r2SCAN run on YCrS₃ in Pnma, (010) surface plane, terminated by half a layer of Cr over S, from the bulk band edges finished: E_vac − E_VBM = 5.5 eV
HSE06 run on Ba₂CuSi₂O₇ in P4̄2₁m, (001) surface plane, terminated by 2 Ba over 2 O, from the bulk band edges finished: E_vac − E_VBM = 3.6 eV
HSE06 run on ordered Mg₀.₅Zn₀.₅Se in P4̄m2, (100) surface plane, terminated by ZnSe over MgSe, from the bulk band edges finished: E_vac − E_VBM = 6.8 eV
r2SCAN+U run on Ba₂CoGe₂O₇ in P4̄2₁m, (100) surface plane, terminated by half a layer of CoO over O, from the bulk band edges finished: E_vac − E_VBM = 5.2 eV
r2SCAN run on LuYO₃ in C2, (211̄) surface plane, terminated by 3 O over 6 O, from the bulk band edges finished: E_vac − E_VBM = 6.0 eV
HSE06 run on Ba3Mn2IrO9 in R-3m, (10-14) surface, ending in Mn2O2 over 2 O, from the bulk band edges finished: E_vac − E_VBM = 5.6 eV
HSE06 run on CuV₂O₆ in P1̄, (011) surface plane, terminated by O over V, from the bulk band edges finished: E_vac − E_VBM = 9.7 eV
HSE06 run on wurtzite AlP in P6₃mc, (112̄0) surface plane, terminated by AlP over AlP, from the bulk band edges finished: E_vac − E_VBM = 6.1 eV
r2SCAN run on Te₂O₅ in P2₁, (102) surface plane, terminated by O (out of TeO) over Te (out of TeO), O (out of 3 O), O (out of TeO), Te (out of TeO), 2 O (out of 3 O), O (out of TeO), Te (out of TeO) and 3 O, from the bulk band edges finished: E_vac − E_VBM = 7.7 eV
r2SCAN run on CsYP₂O₇ in P2₁/c, (001) surface plane, terminated by O over O and Cs, from the bulk band edges finished: E_vac − E_VBM = 7.3 eV
r2SCAN run on LiB₁₃C₂ in Imma, (010) surface plane, terminated by half a layer of LiB over B, from the bulk band edges finished: E_vac − E_VBM = 5.1 eV
r2SCAN+U run on K₂Ni(H₂P₂O₇)₂·2H₂O in P1̄, (001) surface plane, terminated by O over H, O and HO, from the bulk band edges finished: E_vac − E_VBM = 7.5 eV
r2SCAN run on CuMg2AlSe4 in I-42m, (101) surface, ending in half a plane of Cu over Se, from the bulk band edges finished: E_vac − E_VBM = 5.4 eV
r2SCAN run on Sr₃Mg₂Cu₂As₄ in P3̄m1, (0001) surface plane, terminated by Mg over As, from the bulk band edges finished: E_vac − E_VBM = 2.8 eV
HSE06 run on Y₃AlO₆ in R3̄, (112̄0) surface plane, terminated by half a layer of O over Y, from the bulk band edges finished: E_vac − E_VBM = 6.1 eV
HSE06 run on CuCdF₄ in I4/mcm, (101) surface plane, terminated by F over Cu, from the bulk band edges finished: E_vac − E_VBM = 9.4 eV
HSE06 run on C22H18CuN10O14S4 in P-1, (001) surface, ending in H (out of COH) over half a plane of C, H (out of NH), NH, half a plane of C, N (out of ON), H, H (out of OH) and H, from the bulk band edges finished: E_vac − E_VBM = 6.7 eV
HSE06 run on Rb₂B₁₂H₁₂ in Fm3̄, (110) surface plane, terminated by H (out of B₂H₃) over 2 H, B, B₂H₂ (out of B₂H₃) and B₂H, from the bulk band edges finished: E_vac − E_VBM = 8.1 eV
HSE06 run on La₃NiAlS₇ in P6₃, (112̄0) surface plane, terminated by La over La, from the bulk band edges finished: E_vac − E_VBM = 4.7 eV
HSE06 run on C₁₂H₂₂CaO₁₄ in C2, (101) surface plane, terminated by H (out of HO₂) over O, H, 2 H, 2 O (out of HO₂) and H, from the bulk band edges finished: E_vac − E_VBM = 7.7 eV
r2SCAN run on NiSc₇Cl₁₂ in R3̄, (112̄0) surface plane, terminated by Cl over Cl and Cl, from the bulk band edges finished: E_vac − E_VBM = 3.8 eV
r2SCAN run on monoclinic LaTaO4 in P21/c, (012) surface, ending in O over 2 O, from the bulk band edges finished: E_vac − E_VBM = 6.9 eV
HSE06 run on Y2Si2O7 in Pnma, (100) surface, ending in 2 O over Si, from the bulk band edges finished: E_vac − E_VBM = 9.2 eV
HSE06 run on alpha-SnS in Pnma, (011) surface plane, terminated by S over Sn, from the bulk band edges finished: E_vac − E_VBM = 5.0 eV; vs experimental value: SnS (Pnma): ionisation energy = 4.71 eV (single crystal, 300 K, XPS)